DFT results

Crystal; System; Theory; Remark; C 1s binding energy (referenced to the vacuum level of the adsorbate-free surface, calibrated to one measured line) [eV]
am-HfO₂ with a surface OH concentration of 6.7 per nm²; C atom (bonded to 3 H and C) of intact adsorbed HNEtMe, coverage 0.84 × 10¹⁴ cm⁻²; r2SCAN ΔSCF on r2SCAN+rVV10 geometries; "its lab check passed, but had no case like this; one small patch, and a learned potential made the glass"; 289.72
SiO₂(101) (α-cristobalite, OSiMe3: 2.4 nm⁻², OH: 2.4 nm⁻²); "C atom (in a molecule with no bond to the surface; bonded to 3 F and C) of intact adsorbed CF3COOH, coverage 0.61 × 10¹⁴ cm⁻²"; r2SCAN ΔSCF on r2SCAN+rVV10 geometries; "its lab check passed, but had no case like this; one of several forms of this termination; at best metastable, as a reacted form is lower"; 297.90
clean β-Si₃N₄(0001) slab; "C atom (bonded to 3 H and C; one of 2 alike) of intact adsorbed AlMe2(OiPr), coverage 0.67 × 10¹⁴ cm⁻²"; PBEsol ΔSCF on r2SCAN+rVV10 geometries; "its lab check passed, but had no case like this; the surface is metastable, as it has a lower form; at best metastable, as a reacted form is lower"; 291.04
hydroxylated α-Al₂O₃(0001) (15.3 bridging OH/nm²); "C atom (bonded to 3 H and C; one of 5 alike) of intact adsorbed Nb(OEt)5, coverage 0.73 × 10¹⁴ cm⁻²"; PBEsol ΔSCF on r2SCAN+rVV10 geometries; its lab check passed, but had no case like this; 289.29